{"compound": "surface reaction SiF(ads) → F(ads) + Si(ads) on Mo(111)", "method": "rev-vdW-DF2", "remark": "not checked against measurements", "reaction energy (each species adsorbed separately) [eV]": -0.48}
{"compound": "interstitial O in amorphous In-Ga-Zn-O with an In:Ga:Zn atomic ratio of 5:1:6", "system": "mean of the values at the individual sites", "method": "DD-PBE0", "remark": "a learned potential made the glass; not checked against measurements, and a related check on crystals missed", "transition level below conduction band (0/-2) [eV]": 1.02, "transition level above valence band (0/-2) [eV]": 1.89}